Computed values

* Ru (Fm3̄m, cubic), Y substituting for Ru at an intrinsic stacking fault (ISF) on (111): r2SCAN (VASP) (remark: this method missed its lab check) change in the fault energy per 1% of sites (estimated for a dilute random solution) 30.0 mJ/m²
* Ir (Fm3̄m, cubic), palladium on an iridium site at a coherent twin boundary (CTB) on (111): r²SCAN (remark: this method missed its lab check) change in the fault energy per 1% of sites (estimated for a dilute random solution) -1.0 mJ/m²